| formula | space group | method | remark | result | experiment |
|---|---|---|---|---|---|
| intermetallic Ni$_2$InGa$_2$ | P$\bar{3}$m1 | r2SCAN meta-GGA | - | elastic constant (C11) 189 GPa; elastic constant (C12) 91.2 GPa; elastic constant (C13) 76.2 GPa; elastic constant (C33) 280 GPa; elastic constant (C44) 48.1 GPa; elastic constant (C14) 4.2 GPa | - |
| platinum telluride PtTe$_5$ | C2/m | r2SCAN+rVV10 | elastically unstable | elastic constant (C11) 124 GPa; elastic constant (C12) 23.0 GPa; elastic constant (C13) 32.2 GPa; elastic constant (C22) 96.3 GPa; elastic constant (C23) 37.1 GPa; elastic constant (C33) 63.2 GPa | - |
| C$_2$H$_3$KN$_4$O$_4$ | P2$_1$/c | r2SCAN+rVV10 | - | elastic constant (C46) -0.2 GPa | - |
| neodymium gallium garnet (Nd$_3$Ga$_5$O$_{12}$) | - | r2SCAN meta-GGA | - | elastic constant (C11) 281 GPa; elastic constant (C12) 114 GPa; elastic constant (C44) 84.0 GPa | C11 277.81 GPa (garnet, single crystal, 293 K), C12 111.5 GPa (garnet), C44 83.85 GPa (garnet, single crystal) |
| intermetallic Sc$_4$Ni$_2$RhIn | R$\bar{3}$m | r2SCAN meta-GGA | - | elastic constant (C11) 169 GPa; elastic constant (C12) 83.1 GPa; elastic constant (C13) 68.2 GPa; elastic constant (C33) 181 GPa; elastic constant (C44) 39.2 GPa; elastic constant (C14) -2.2 GPa | - |
| intermetallic SmZn$_2$ | Imma | r2SCAN meta-GGA | - | elastic constant (C11) 142 GPa; elastic constant (C12) 36.7 GPa; elastic constant (C13) 50.5 GPa; elastic constant (C22) 103 GPa; elastic constant (C23) 43.4 GPa; elastic constant (C33) 78.6 GPa | - |
| YTe$_2$Se | Cmcm | r2SCAN+rVV10 | - | elastic constant (C44) 15.3 GPa; elastic constant (C55) 56.6 GPa; elastic constant (C66) 16.3 GPa | - |
| Y$_6$Sb$_3$AsS$_2$ | C2/m | r2SCAN+rVV10 | - | elastic constant (C46) 19.8 GPa | - |